Compound	Symmetry	System	Functional	Remark	Result
ThSi	No. 194	under uniaxial strain of -1.5% in the [0001] direction	DFT-LDA	-	density of electronic states g(E) within roughly 0.2 eV on either side of the Fermi level 0.456 states/eV per atom; ⟨v$_{F}$⟩ 2.861 10⁵ m/s; ΔE vs. the undeformed cell 4.229 meV atom⁻¹; applied uniaxial stress (σ > 0 for tension) -2.818 GPa
Cu$_{3}$VTi$_{2}$	No. 156	at 4 GPa	rev-vdW-DF2	-	density of electronic states g(E) within roughly 0.2 eV on either side of the Fermi level 0.849 states/eV per atom
RuCo$_{2}$Si	No. 225	-	DFT-LDA	-	density of electronic states g(E) within roughly 0.2 eV on either side of the Fermi level 1.632 states/eV per atom; highest spin moment of any atom 1.092 μ_B
TiAs	P63/mmc	+3% shear strain between [1-100] and [11-20]	GGA-PBE	-	density of electronic states g(E) within roughly 0.2 eV on either side of the Fermi level 0.432 states/eV per atom
Pb$_{5}$C$_{3}$Ge$_{2}$	No. 156	-	r²SCAN	-	density of electronic states g(E) within roughly 0.2 eV on either side of the Fermi level 0.204 states/eV per atom
RhTe	No. 225	-	GGA-PBEsol	-	density of electronic states g(E) within roughly 0.2 eV on either side of the Fermi level 0.786 states/eV per atom; structural energy difference relative to the P63/mmc form 265.6 meV atom⁻¹
TaWSe$_{4}$	No. 187	-	DFT-LDA	-	density of electronic states g(E) within roughly 0.2 eV on either side of the Fermi level 0.448 states/eV per atom
Nb$_{2}$C	No. 164	at 12 GPa	GGA-PBE	-	density of electronic states g(E) within roughly 0.2 eV on either side of the Fermi level 0.466 states/eV per atom; ⟨v$_{F}$⟩ 3.071 10⁵ m/s; in-plane Drude plasma frequency 3.302 eV; product of resistivity and electron mean free path in the ab plane 18.48 10⁻¹⁶ Ω m²
Ti$_{4}$ZrN$_{5}$	No. 166	(0001) in-plane biaxial strain of +1.6%	GGA-PBEsol	-	density of electronic states g(E) within roughly 0.2 eV on either side of the Fermi level 0.392 states/eV per atom
LaPd2Ge2	I4/mmm	+3% uniaxial strain along [100]	r²SCAN	-	density of electronic states g(E) within roughly 0.2 eV on either side of the Fermi level 0.496 states/eV per atom; ΔE vs. the undeformed cell 5.995 meV atom⁻¹; applied uniaxial stress (σ > 0 for tension) 3.505 GPa
Sn$_{2}$InAg	No. 187	-	GGA-PBEsol	doubtful	density of electronic states g(E) within roughly 0.2 eV on either side of the Fermi level 0.430 states/eV per atom
Ti$_{3}$HfSi$_{4}$	No. 47	(001) in-plane biaxial strain of +1.5%	r²SCAN	-	density of electronic states g(E) within roughly 0.2 eV on either side of the Fermi level 0.531 states/eV per atom; ΔE vs. the undeformed cell 3.928 meV atom⁻¹; average in-plane stress (tensile positive) 2.782 GPa